Simulation summary

* 4H-CSi, hydrogen-vacancy pair (Hᵢ–V_{Si}), 4H polytype, charge -2, C1 but nearly Cs symmetry, local vibrational mode: the 3rd highest of 3, a bend or wag of H across its bond to C: HSE06 at r2SCAN's lattice (remark: may lie within the host's longitudinal optical band) harmonic wavenumber 1005 cm-1
* Ru(0001) with no preadsorbed species, band of the Ru-O stretch of O bonded to Mo and Ru (one mode per cell) at the reacting site after the step MoO2Cl2 → MoOCl2* + O*, 1.0 nm² cell: DFT-PBEsol (remark: such values missed their lab check in r2SCAN+rVV10; the product may have lower forms) harmonic wavenumber 382 cm-1
* gaseous CFI⁻, doublet, anion of: fluoroiodomethylene: ωB97X-D3(BJ) harmonic wavenumber (mode 1 of 3 in ascending order) 152 cm-1, harmonic wavenumber (mode 2 of 3 in ascending order) 365 cm-1, harmonic wavenumber (mode 3 of 3 in ascending order) 994 cm-1
* quartz (O₂Si) in P3₂21, oxygen-sulfur pair (Oᵢ–S_{O}), charge +1, C1 symmetry, local vibrational mode: the only one, mainly a stretch of S-O, in a phonon gap: DFT (r2SCAN) (remark: its lab check passed, but had no case like this) harmonic wavenumber 987 cm-1, harmonic wavenumber (¹⁸O in place of ¹⁶O at the defect's O) 948 cm-1, harmonic wavenumber (³⁴S in place of ³²S at an S 1.58 Å from the defect's O) 981 cm-1
* gaseous ZnH(SH), name: hydrido(sulfanyl)zinc: ωB97X-D3(BJ) harmonic wavenumber (mode 1 of 6 in ascending order) 409 cm-1, harmonic wavenumber (mode 2 of 6 in ascending order) 426 cm-1, harmonic wavenumber (mode 3 of 6 in ascending order) 454 cm-1, harmonic wavenumber (mode 4 of 6 in ascending order) 648 cm-1, harmonic wavenumber (mode 5 of 6 in ascending order) 1969 cm-1, harmonic wavenumber (mode 6 of 6 in ascending order) 2742 cm-1
* β-N₄Si₃ in P6₃/m, magnesium-magnesium pair (Mg_{Si}–Mg_{Si}), charge -2, C1 symmetry, local vibrational mode: the highest of 2 found about its light atoms, mostly of atoms other than the defect's Mg: RPBE at r2SCAN's lattice (remark: the defect has a further local mode, which wasn't calculated; further local modes may be missing) harmonic wavenumber 1242 cm-1
* HfO₄Zr in Pc, hydrogen-vacancy pair (Hᵢ–V_{O}), polar orthorhombic phase, Hf and Zr in alternate (001) planes, charge -1, at a 4-fold site of O, C1 symmetry, local vibrational mode: the highest of 2: RPBE at r2SCAN's lattice harmonic wavenumber 1608 cm-1
* (0001)-oriented α-Al₂O₃ with a hydroxylated surface (15.3 bridging OH sites/nm²), band of the bend of OH bonded to two Al (the higher in wavenumber of 2 such; 21 modes per cell), 1.4 nm² cell: DFT-PBEsol (remark: such values missed their lab check in r2SCAN+rVV10) harmonic wavenumber (intensity-weighted mean) 905 cm-1
* gaseous AsF3, name: arsenic trifluoride: ωB97X-D3(BJ) harmonic wavenumber (mode 1 of 6 in ascending order) 263 cm-1, harmonic wavenumber (mode 2 of 6 in ascending order) 264 cm-1, harmonic wavenumber (mode 3 of 6 in ascending order) 340 cm-1, harmonic wavenumber (mode 4 of 6 in ascending order) 708 cm-1, harmonic wavenumber (mode 5 of 6 in ascending order) 710 cm-1, harmonic wavenumber (mode 6 of 6 in ascending order) 752 cm-1
* Ge(100)-(2×1), with one OH and one H on each dimer, and every OH on the same side of the row, band of the umbrella of CH3 bonded to C (mixed with the wag of CH2 bonded to C and N; 3 modes per cell) at the reacting site after the step O-H* + Hf(NEtMe)4 → O-Hf(NEtMe)3* + HNEtMe, 1.3 nm² cell: rev-vdW-DF2 (remark: the product may have lower forms) harmonic wavenumber (intensity-weighted mean) 1350 cm-1
* InGaZnO4 in P2/m, Si on Ga's site next to interstitial O, Ga and Zn ordered in rows, charge -1, C1 symmetry, local vibrational mode: the highest of 4: HSE06 at r2SCAN's lattice (remark: its lab check passed, but had no case like this) harmonic wavenumber 929 cm-1
* wurtzite GaN in P6₃mc, hydrogen-scandium pair (Hᵢ–Sc_{Ga}), charge -1, Cs symmetry, local vibrational mode: the highest of 4, mainly a stretch of Sc-H: DFT (r2SCAN) harmonic wavenumber 1642 cm-1, harmonic wavenumber (D in place of the defect's H) 1175 cm-1
* NH₂/H-terminated Si(100)-(2×1) (one of each per dimer, all NH₂ on the same side of the dimer row), band of the antisymmetric Hf-Cl stretch of Cl bonded to Hf (mixed with the motion of the slab's own bonds; one mode per cell) at the reacting site after the step N-H* + HfCl4 → N-HfCl3* + HCl, 1.2 nm² cell: DFT-PBEsol (remark: the product may have lower forms; less sure, as it couples to atoms that were held) harmonic wavenumber 327 cm-1
* gaseous FeBr2⁺, sextet, cation of: iron dibromide: ωB97X-D3(BJ) harmonic wavenumber (mode 1 of 3 in ascending order) 52 cm-1, harmonic wavenumber (mode 2 of 3 in ascending order) 299 cm-1, harmonic wavenumber (mode 3 of 3 in ascending order) 466 cm-1
* gaseous SbOBr⁻, doublet, anion of: bromooxoantimony: ωB97X-D3(BJ) harmonic wavenumber (mode 1 of 3 in ascending order) 142 cm-1, harmonic wavenumber (mode 2 of 3 in ascending order) 202 cm-1, harmonic wavenumber (mode 3 of 3 in ascending order) 822 cm-1
* H-saturated Si₀.₅Ge₀.₅(100)-(2×1) with one H per dimerized surface atom, band of the rock of CH3 bonded to Si (mixed with the antisymmetric Si-C stretch of CH3 bonded to Si; the 2nd highest in wavenumber of 3 such; 2 modes per cell) at the reacting site after the step Si-H* + SiMe3(NMe2) → Si-SiMe3* + HNMe2, 1.2 nm² cell: DFT-PBEsol (remark: one random arrangement of the alloy; the product may have lower forms) harmonic wavenumber (intensity-weighted mean) 723 cm-1
* fluorinated wurtzite ZnO(10-10), with 11.9 F per nm², band of the symmetric Zn-F stretch of F bonded to two Zn (mixed with the skeletal bend at Zn bonded to two F and two O; 4 modes per cell), 1.3 nm² cell: r2SCAN+rVV10 (remark: such values missed their lab check in r2SCAN+rVV10) harmonic wavenumber (intensity-weighted mean) 439 cm-1
* diamond (C), hydrogen-carbon pair (Hᵢ–Cᵢ), charge -1, Cs symmetry, local vibrational mode: the 3rd highest of 7 found about its light atoms, a bend or wag of H across its bond to C: RPBE at r2SCAN's lattice harmonic wavenumber 1760 cm-1
* hydroxylated m-HfO₂(-111) surface (OH coverage: 2.3 nm⁻² terminal, 2.3 nm⁻² bridging), band of the bend of CH bonded to two C (mixed with the bend of OH bonded to two Hf; the 8th highest in wavenumber of 9 such; one mode per cell) at the reacting site after the step OH* + aniline → NHPh* + H2O, 1.3 nm² cell: rev-vdW-DF2 (remark: such values missed their lab check in r2SCAN+rVV10; the product may have lower forms) harmonic wavenumber 836 cm-1
* bixbyite In2O3 in Ia-3, N on O's site next to Zn on In's site, charge +1, C1 symmetry, local vibrational mode: the only one, mainly a stretch of O-N: PBEsol at r2SCAN's lattice (remark: its lab check passed, but had no case like this) harmonic wavenumber 1003 cm-1
* sinoite (N₂OSi₂), vacancy-nitrogen pair (V_{O}–N_{O}), charge +1, Cs symmetry, local vibrational mode: the highest of 2, an asymmetric Si-N-Si stretch: DFT (r2SCAN) (remark: its lab check passed, but had no case like this; the structure may be metastable in r2SCAN) harmonic wavenumber 1353 cm-1, harmonic wavenumber (¹⁵N in place of ¹⁴N at the defect's N) 1318 cm-1
* gaseous InCl3⁻, doublet, anion of: indium trichloride: ωB97X-D3(BJ) harmonic wavenumber (mode 1 of 6 in ascending order) 82 cm-1, harmonic wavenumber (mode 2 of 6 in ascending order) 84 cm-1, harmonic wavenumber (mode 3 of 6 in ascending order) 106 cm-1, harmonic wavenumber (mode 4 of 6 in ascending order) 292 cm-1, harmonic wavenumber (mode 5 of 6 in ascending order) 296 cm-1, harmonic wavenumber (mode 6 of 6 in ascending order) 296 cm-1
* zinc-blende GaAs in F-43m, B on As's site, charge 0, C3v symmetry, local vibrational mode: the highest of 2, 2-fold degenerate: HSE06 at r2SCAN's lattice harmonic wavenumber (64-site cell, one k-point) 624 cm-1